DFT results

According to r²SCAN+U+rVV10, Sr2FeO3Br [P4/nmm] has a formation enthalpy of -2.6 eV per atom.